TiMnIrSn(110) slab (#216), film 8.7 angstroms in thickness / PBEsol (remark: doubtful) / surface energy γ 1.81 J/m²
ordered Mg0.25Zn0.5Hg0.25Se0.25Te0.75 (#6) / LDA (remark: doubtful: it includes the strain energy of another functional's geometry) / ΔE_f -0.50 eV atom⁻¹